formula & system & functional & remark & result \\
\hline
Cl_Si defect 3.3 Å beneath the Ni/Si-terminated (010) surface of NiSi & axes b < a < c & RPBE on rescaled rev-vdW-DF2 geometries & the same calculation in rev-vdW-DF2 missed its lab check on pure metals & substitution energy ΔE_sub (Cl source: HCl gas minus 0.5 H2, Si sink: solid Si) 3.57 eV; solute segregation energy (zero at the corresponding site 5.0 Å deep, negative where this site is more stable) 0.00 eV \\
a-InGaZnO4 (cooling rate 270 K/ps) & O atom (bonded to 2 In and 1 Ga at 1.83 to 2.16 Å), defect-free, quenched sample 2 & HSE06 on r²SCAN geometries & such values missed their lab check; a learned potential made the glass & ¹⁷O quadrupole coupling constant (C_Q) 4.21 MHz \\